DFT results

* trigonal V$_6$C$_5$, dilute Cr solute: r²SCAN heat of solution of Cr on V's site 0.12 eV, heat of solution of Cr on V's site at saturation 0.12 eV, change of volume by one atom of Cr on V's site -0.2 Å³